Calculated properties

Q: What does r²SCAN give for AlScO3 (C2/m)?
A: The calculated smallest direct band-gap energy E_g,dir is 4.97 eV.